With r²SCAN, we obtain for an added Rh atom in ZrB₂ (space group No. 191) (on a B site, having kicked out the B atom) a magnetic moment on the Rh atom of 0 μ_B, a relaxation volume ΔV_rel of 27.6 Å3, a shortest rhodium-boron distance of 2.04 Å and a shortest rhodium-zirconium distance of 2.65 Å.